Q: What does MACE-MPA-0 (machine-learned potential) give for SrCdCu4O6 (Pmm2) (+1.2% biaxial strain in the (001) plane) (remark: without LO-TO splitting)?
A: The ω_max(Γ) is 541 cm-1.

Task: estimate the GW (G₀W₀@r2SCAN) result for CdPb6Se7 (I4/mmm, tetragonal) ((110) in-plane biaxial strain of +0.5%).
Answer: theoretical Eg (direct) 0.969 eV